1. (-111)-oriented hydroxylated monoclinic HfO2 with 2.3 terminal OH per nm² and 2.3 bridging OH per nm², one impact of a neutral 25 eV Ar atom, incident along the normal, aimed at a point 0.1 Å from the highest Hf atom, on a line that passes 1.78 Å from O 0.7 Å below the top and 0.10 Å from Hf 1.7 Å below the top, slab at 0 K, depths below the host's highest atom, negative above it: r2SCAN molecular dynamics (remark: the total energy wasn't well conserved; one trajectory, not a mean) kinetic energy of the projectile (at 39.7 fs) 9.55 eV, kinetic energy of the projectile (at 48.7 fs) 10.76 eV, kinetic energy of the projectile (at 57.7 fs) 10.88 eV
2. rearranged form of bare β-Si3N4(0001), one impact of a neutral 50 eV Ar atom, incident along the normal, on a line that passes 0.67 Å from N 0.5 Å below the top and 1.64 Å from Si 0.9 Å below the top, slab at 0 K, depths below the host's highest atom, negative above it: r2SCAN molecular dynamics (remark: one trajectory, not a mean) kinetic energy of the projectile (at 0.8 fs) 50.00 eV, kinetic energy of the projectile (at 5 fs) 49.76 eV, kinetic energy of the projectile (at 9.2 fs) 47.80 eV, kinetic energy of the projectile (at 13.6 fs) 38.72 eV, kinetic energy of the projectile (at 18.7 fs) 27.93 eV, kinetic energy of the projectile (at 24.7 fs) 21.07 eV